- Cd2SrSb2, film, in (11-20) orientation,, ca. 9 Å thick, outermost antimony exchanged for phosphorus: DFT-PBEsol average nearest-neighbor distance 2.750 Å, distance between the outermost atomic planes 6.806 Å, distance from a substituted site to the nearest host atom in the film 2.582 Å
- Ti2CuAl3 (space group Cm), (010) surface, 5.8 Å film: DFT-PBE average nearest-neighbor distance 2.604 Å, film thickness measured between the outermost atomic centers 4.223 Å, minimum nearest-neighbour distance 2.525 Å
- CuPt-ordered In2PAs (space group R3m), (11-20) surface, 6.3 Å film: DFT-r2SCAN average nearest-neighbor distance 2.562 Å, film thickness measured between the outermost atomic centers 4.832 Å, minimum nearest-neighbour distance 2.516 Å
- AlGa2P3 (space group I-4m2), (1 0 0) surface plane, slab thickness = 7.7 Å: DFT-PBEsol average nearest-neighbor distance 2.332 Å, film thickness measured between the outermost atomic centers 6.246 Å, minimum nearest-neighbour distance 2.317 Å
- NbTiN2 (space group P3m1), (11-20) surface plane, slab thickness = 6.4 Å: DFT-PBE average nearest-neighbor distance 1.938 Å, film thickness measured between the outermost atomic centers 4.864 Å, minimum nearest-neighbour distance 1.889 Å
- TiSi2-type titanium digermanide, (0 0 1) surface plane, slab thickness = 4.4 Å: DFT-PBEsol average nearest-neighbor distance 2.582 Å, film thickness measured between the outermost atomic centers 2.360 Å, minimum nearest-neighbour distance 2.580 Å
- Pt4GeSi (space group C2/m), (0 1 0) surface plane, slab thickness = 8.0 Å: DFT-PBE average nearest-neighbor distance 2.439 Å, film thickness measured between the outermost atomic centers 6.396 Å, minimum nearest-neighbour distance 2.328 Å
- Nb3Sn (triniobium tin) (space group Pm-3m), (1 1 1) surface plane, slab thickness = 4.8 Å: DFT-PBEsol average nearest-neighbor distance 2.748 Å, film thickness measured between the outermost atomic centers 3.233 Å, minimum nearest-neighbour distance 2.661 Å